Simulation summary

At the LAK + Landauer transport level, the Σ57 (227)[1-10] symmetric tilt grain boundary in CsCl-type IrAl (remark: the same calculation in r2SCAN missed its lab check on pure metals' clean boundaries; may not be converged) shows a specific resistance of 9.17 fΩ m², a mean electron reflection probability of 72.2 % and a Landauer conductance per area of 0.07872 ×10¹⁵ S/m². At the PBEsol + Landauer transport level, the Σ9 (110)/(-7-78)[1-10] asymmetric tilt grain boundary in bcc Mo (remark: the same calculation in r2SCAN missed its lab check) shows a specific resistance of 0.958 fΩ m², a mean electron reflection probability (incident from the (110) grain) of 53.0 %, a mean electron reflection probability (incident from the (-7-78) grain) of 54.9 % and a Landauer conductance per area of 0.5631 ×10¹⁵ S/m². At the PBEsol with spin–orbit coupling + Landauer transport level, the MnP-type PtSi(010) / NaCl-type TaN(111) (7 atomic planes, Ta-terminated) / MnP-type PtSi(010) junction (stack listed bottom to top, 1:4:1 surface unit cells, maximum strain 2.9%, twist between close-packed rows of successive crystals 15° then 15°) (remark: the same calculation in r2SCAN missed its lab check on sharp joins of pure metals; an idealized interface; a layer is distorted or partly rebuilt) shows a specific resistance of 5.02 fΩ m², a mean electron reflection probability of 66.4 % and a Landauer conductance per area of 0.1324 ×10¹⁵ S/m². At the PBEsol + Landauer transport level, the C11b MoSi2(110)/Cl/C11b MoSi2(110) junction with 2.8 Cl atoms/nm² (layers listed bottom to top, close-packed directions aligned) (remark: the same calculation in r2SCAN missed its lab check on sharp joins of pure metals; an idealized interface; sensitive to the cell, as the crystal has few channels) shows a specific resistance of 10.8 fΩ m², a mean electron reflection probability of 56.7 % and a Landauer conductance per area of 0.05247 ×10¹⁵ S/m². At the r²SCAN + Landauer transport level, the rock-salt TiN(001) / bcc Mo(110) junction (written bottom/top, 5:7 surface unit cells matched, mismatch strain up to 2.6%, each crystal twisted by 9° from the previous one (close-packed rows)) (remark: this method missed its lab check on sharp joins of pure metals; an idealized interface) shows a specific resistance of 1.01 fΩ m², a mean electron reflection probability (incident from the lower TiN) of 52.4 %, a mean electron reflection probability (incident from the upper Mo) of 55.9 % and a Landauer conductance per area of 0.5349 ×10¹⁵ S/m². According to r²SCAN + Landauer transport, the fcc-Ir(111)/bcc-Nb(110) (4 ML)/fcc-Ir(111) junction (bottom/middle/top, surface cell ratio 6:5:6, ε_max = 0.8%, in-plane rotation of close-packed rows between adjacent crystals 19° (lower interface), 19° (upper interface), leads co-oriented) (remark: this method missed its lab check on sharp joins of pure metals; an idealized interface) has a specific resistance of 1.48 fΩ m², a mean electron reflection probability of 73.7 % and a Landauer conductance per area of 0.4990 ×10¹⁵ S/m². According to PBEsol + Landauer transport, the fcc Cu(001)/hcp Ru(10-10) interface (written bottom/top, 11:6 surface unit cells matched, mismatch strain up to 1.8%, each crystal twisted by 18° from the previous one (close-packed rows)) (remark: the same calculation in r2SCAN missed its lab check; an idealized interface) has a specific resistance of 0.903 fΩ m², a mean electron reflection probability (incident from the lower Cu) of 47.4 %, a mean electron reflection probability (incident from the upper Ru) of 58.4 % and a Landauer conductance per area of 0.5859 ×10¹⁵ S/m². At the LAK + Landauer transport level, the Σ5(210)[001] symmetric tilt GB in fcc Au (remark: the same calculation in r2SCAN missed its lab check) shows a specific resistance of 0.240 fΩ m², a mean electron reflection probability of 17.7 % and a Landauer conductance per area of 0.7363 ×10¹⁵ S/m². According to PBEsol + Landauer transport, the Σ7 (321)[-111] symmetric tilt grain boundary in bcc Nb (remark: the same calculation in r2SCAN missed its lab check) has a specific resistance of 0.604 fΩ m², a mean electron reflection probability of 53.4 % and a Landauer conductance per area of 0.8845 ×10¹⁵ S/m². At the LAK + Landauer transport level, fcc-Cu GB Σ17(334) (symmetric tilt about [1-10]) (remark: the same calculation in r2SCAN missed its lab check; a lower structure may exist; may depend on the cell's size) shows a specific resistance of 0.114 fΩ m², a mean electron reflection probability of 11.3 % and a Landauer conductance per area of 0.9883 ×10¹⁵ S/m². According to PBEsol + Landauer transport, the Σ67 (776)[1-10] symmetric tilt grain boundary in bcc W (remark: the same calculation in r2SCAN missed its lab check) has a specific resistance of 1.32 fΩ m², a mean electron reflection probability of 55.1 % and a Landauer conductance per area of 0.4176 ×10¹⁵ S/m². At the LAK + Landauer transport level, the Σ3 (441)/(225)[1-10] asymmetric tilt grain boundary in CsCl-type NiAl (remark: the same calculation in r2SCAN missed its lab check on pure metals' clean boundaries; a lower structure may exist) shows a specific resistance of 0.756 fΩ m², a mean electron reflection probability (incident from the (441) grain) of 44.2 %, a mean electron reflection probability (incident from the (225) grain) of 43.5 % and a Landauer conductance per area of 0.5804 ×10¹⁵ S/m². According to LAK + Landauer transport, the bcc Mo(110) / one sheet of graphene / bcc W(110) junction (bottom to top, 8:11:8 surface-cell match, max strain 2.3%, close-packed rows of each layer rotated 11° then 11° from the layer below, zigzag rows for the sheet) (remark: the same calculation in r2SCAN missed its lab check on sharp joins of pure metals; an idealized interface; a layer is distorted or partly rebuilt) has a specific resistance of 2.45 fΩ m², a mean electron reflection probability (incident from the lower Mo) of 74.7 %, a mean electron reflection probability (incident from the upper W) of 61.2 % and a Landauer conductance per area of 0.2778 ×10¹⁵ S/m². At the r²SCAN + Landauer transport level, the asymmetric 51.7° grain boundary (6 -8 5)/(2 0 -1) (Σ25) in fcc Ir (remark: this method missed its lab check) shows a specific resistance of 0.608 fΩ m², a mean electron reflection probability (incident from the (6 -8 5) grain) of 53.4 %, a mean electron reflection probability (incident from the (2 0 -1) grain) of 56.0 % and a Landauer conductance per area of 0.9005 ×10¹⁵ S/m². According to LAK + Landauer transport, the Σ59 (7-13)[11-2] symmetric tilt grain boundary in rock-salt TiN (remark: the same calculation in r2SCAN missed its lab check on pure metals' clean boundaries) has a specific resistance of 1.38 fΩ m², a mean electron reflection probability of 62.8 % and a Landauer conductance per area of 0.4553 ×10¹⁵ S/m². At the PBEsol + Landauer transport level, the bcc Mo(110) / CrB-type HfAl(001) junction (from bottom to top, 12:5 cell coincidence, strain no more than 2.6%, close-packed rows aligned) (remark: the same calculation in r2SCAN missed its lab check on sharp joins of pure metals; an idealized interface) shows a specific resistance of 2.82 fΩ m², a mean electron reflection probability (incident from the lower Mo) of 80.9 %, a mean electron reflection probability (incident from the upper HfAl) of 45.6 % and a Landauer conductance per area of 0.2243 ×10¹⁵ S/m². At the r²SCAN + Landauer transport level, the junction of (001)-oriented rock-salt ZrN with (111)-oriented face-centered cubic rhodium (written bottom/top, 3:5 surface unit cells matched, mismatch strain up to 1.2%, each crystal twisted by 14° from the previous one (close-packed rows)) (remark: this method missed its lab check on sharp joins of pure metals; an idealized interface; it has moments that may be an artifact) shows a specific resistance of 8.36 fΩ m², a mean electron reflection probability (incident from the lower ZrN) of 89.5 %, a mean electron reflection probability (incident from the upper Rh) of 95.0 % and a Landauer conductance per area of 0.1103 ×10¹⁵ S/m². At the r²SCAN + Landauer transport level, the Σ7 (321)[-111] symmetric tilt grain boundary in fluorite NiSi2 (remark: this method missed its lab check on pure metals' clean boundaries) shows a specific resistance of 3.97 fΩ m², a mean electron reflection probability of 68.7 % and a Landauer conductance per area of 0.1730 ×10¹⁵ S/m². At the r²SCAN + Landauer transport level, the Ti-terminated rock-salt TiN(111) / bcc W(110) junction (from bottom to top, 9:10 cell coincidence, strain no more than 0.9%, close-packed rows aligned) (remark: this method missed its lab check on sharp joins of pure metals; an idealized interface) shows a specific resistance of 1.77 fΩ m², a mean electron reflection probability (incident from the lower TiN) of 72.6 %, a mean electron reflection probability (incident from the upper W) of 55.6 % and a Landauer conductance per area of 0.3624 ×10¹⁵ S/m². According to r²SCAN + Landauer transport, an interlayer of boron (8.2 atoms/nm²) sandwiched between Si-terminated (111) surfaces of fluorite-structure CoSi2 (bottom to top, close-packed rows parallel, leads twinned) (remark: this method missed its lab check on sharp joins of pure metals; an idealized interface) has a specific resistance of 1.33 fΩ m², a mean electron reflection probability of 52.4 % and a Landauer conductance per area of 0.3943 ×10¹⁵ S/m². According to LAK + Landauer transport, the Σ5 (210)[001] symmetric tilt grain boundary in bcc Ta (remark: the same calculation in r2SCAN missed its lab check; may include another fault beside the boundary; may depend on the cell's size) has a specific resistance of 1.37 fΩ m², a mean electron reflection probability of 69.4 % and a Landauer conductance per area of 0.5075 ×10¹⁵ S/m². According to LAK + Landauer transport, the BCC Mo(110)/BCC Mo(110) contact with a cubic (B1) HfN(001) interlayer 4 atomic layers thick (stack listed bottom to top, 7:5:7 surface unit cells, maximum strain 1.7%, twist between close-packed rows of successive crystals 9° then 9°) (remark: the same calculation in r2SCAN missed its lab check on sharp joins of pure metals; an idealized interface) has a specific resistance of 3.47 fΩ m², a mean electron reflection probability of 79.2 % and a Landauer conductance per area of 0.2282 ×10¹⁵ S/m². At the LAK + Landauer transport level, two hcp ruthenium(0001) electrodes joined by 7 silicon atoms per square nanometre (layers listed bottom to top, close-packed directions aligned) (remark: the same calculation in r2SCAN missed its lab check on sharp joins of pure metals; an idealized interface; a lower structure may exist) shows a specific resistance of 0.762 fΩ m², a mean electron reflection probability of 56.6 % and a Landauer conductance per area of 0.7419 ×10¹⁵ S/m². At the r²SCAN + Landauer transport level, the Σ35 (513)[11-2] symmetric tilt grain boundary in CsCl-type RuAl (remark: this method missed its lab check on pure metals' clean boundaries) shows a specific resistance of 1.19 fΩ m², a mean electron reflection probability of 61.8 % and a Landauer conductance per area of 0.5172 ×10¹⁵ S/m². At the PBEsol + Landauer transport level, the (21-32) twin boundary of TaN with the WC structure (remark: the same calculation in r2SCAN missed its lab check on pure metals' clean boundaries; sensitive to the cell, as the crystal has few channels) shows a specific resistance of 69.2 fΩ m², a mean electron reflection probability of 74.4 % and a Landauer conductance per area of 0.01075 ×10¹⁵ S/m². According to LAK + Landauer transport, the hcp Ti(0001) / hcp Ru(0001) junction (listed from the bottom up, matched at 13:16 surface cells, strained by up to 1.1%, each crystal's close-packed rows turned from the last one's by 14°) (remark: the same calculation in r2SCAN missed its lab check; an idealized interface; may not be converged) has a specific resistance of 1.93 fΩ m², a mean electron reflection probability (incident from the lower Ti) of 48.1 %, a mean electron reflection probability (incident from the upper Ru) of 80.6 % and a Landauer conductance per area of 0.3326 ×10¹⁵ S/m². At the PBEsol with spin–orbit coupling + Landauer transport level, the C11b WSi2(110)/C/C11b WSi2(110) junction with 7.1 C atoms/nm² (layers listed bottom to top, close-packed directions aligned) (remark: the same calculation in r2SCAN missed its lab check on sharp joins of pure metals; an idealized interface; sensitive to the cell, as the crystal has few channels; a lower structure may exist) shows a specific resistance of 5.94 fΩ m², a mean electron reflection probability of 44.0 % and a Landauer conductance per area of 0.07414 ×10¹⁵ S/m². At the PBEsol + Landauer transport level, the Cu(110) / Rh(110) heterojunction, both fcc (written bottom/top, 9:8 surface unit cells matched, mismatch strain up to 0.1%, each crystal twisted by 19° from the previous one (close-packed rows)) (remark: the same calculation in r2SCAN missed its lab check; an idealized interface) shows a specific resistance of 0.662 fΩ m², a mean electron reflection probability (incident from the lower Cu) of 34.8 %, a mean electron reflection probability (incident from the upper Rh) of 66.8 % and a Landauer conductance per area of 0.7673 ×10¹⁵ S/m². According to LAK + Landauer transport, the CsCl-type NiAl(110) / L12 Al3Sc(111) junction (written bottom/top, 10:4 surface unit cells matched, mismatch strain up to 0.6%, each crystal twisted by 6° from the previous one (close-packed rows)) (remark: the same calculation in r2SCAN missed its lab check on sharp joins of pure metals; an idealized interface) has a specific resistance of 1.91 fΩ m², a mean electron reflection probability (incident from the lower NiAl) of 70.6 %, a mean electron reflection probability (incident from the upper Al3Sc) of 44.3 % and a Landauer conductance per area of 0.3014 ×10¹⁵ S/m². According to LAK + Landauer transport, the CsCl-type RhAl(110) / about 10 Å of melt-quenched TaN / CsCl-type RhAl(110) junction (the lowest in energy of 3 small samples, listed from the bottom up, close-packed rows parallel) (remark: the same calculation in r2SCAN missed its lab check on sharp joins of pure metals; a learned potential made the glass) has a specific resistance of 11.4 fΩ m², a mean electron reflection probability of 82.2 % and a Landauer conductance per area of 0.07210 ×10¹⁵ S/m². According to r²SCAN + Landauer transport, the fcc Cu(111) / melt-quenched TaN (≈ 20 Å) / fcc Cu(111) trilayer (mean of 3 small samples, listed from the bottom up, close-packed rows parallel, the two leads aligned) (remark: this method missed its lab check on sharp joins of pure metals; a learned potential made the glass) has a specific resistance of 7.18 fΩ m². According to PBEsol + Landauer transport, the (10-12) twin boundary in WC-type WC (remark: the same calculation in r2SCAN missed its lab check on pure metals' clean boundaries) has a specific resistance of 3.89 fΩ m², a mean electron reflection probability of 52.6 % and a Landauer conductance per area of 0.1355 ×10¹⁵ S/m².